r2SCAN+rVV10 run on hexagonal La3HfBi5 (P6_3/mcm, No. 193) finished: bulk modulus = 61 GPa
r2SCAN+rVV10 run on TaVC (P2/m) finished: spectral bandwidth of optical hyperbolicity = 0.00 eV, chroma √(a*² + b*²) = 1, CIELAB L* = 77, colour coordinate a* = 0.00, CIE b* = 1, minimum principal-axis plasma energy ħω_p,min = 3.21 eV